First-principles data

crystal & space group & system & method & remark & result \\
\hline
AlBN2 & Amm2 & - & r2SCAN+rVV10 & - & highest zone-centre vibration of the computed cell 1335 cm⁻¹ \\
hexagonal La-Pd compound LaPd₅ & P6/mmm & neutral Pd vacancy defect (8-fold site), in the palladium-rich limit, using a cell of 36 atoms & rev-vdW-DF2 & doubtful: it includes the strain energy of another functional's geometry & formation energy 1.20 eV \\
orthorhombic CsHClF(010) & Ima2 & 6.9 Å thick film & DFT-PBEsol & - & distance between the film's outermost nuclei 5.164 Å; shortest distance between two atoms 1.010 Å \\
orthorhombic Ti₂CSi(010) & Pmc2₁ & 9.4 Å thick film & RPBE & doubtful: it includes the strain energy of another functional's geometry & surface energy 1.82 J/m² \\
orthorhombic AlB₂N₂P & Imm2 & - & MACE-MPA-0 (machine-learned potential) & - & lowest optical phonon at the zone centre (negative if imaginary) 160.3 cm⁻¹ \\
hexagonal Cu-Ga-Sn compound Cu₆GaSn & P-6m2 & neutral H interstitial, cell size N_atoms = 24 & WC & - & density of states within about 0.4 eV of the Fermi level 0.284 states/eV per atom \\
tetragonal indium aluminum antimonide InAl₂Sb₃(100) & I-4m2 & 4.4 Å thick film & DFT-PBEsol & - & ionization energy 4.98 eV \\
rhombohedral indium gallium selenide InGaSe₂ & R3m & two-dimensional (2D) nanosheet, 1-layer slab & PET-MAD-S 1.6+D3(BJ) (machine-learned potential) & - & formation energy -0.59 eV per atom \\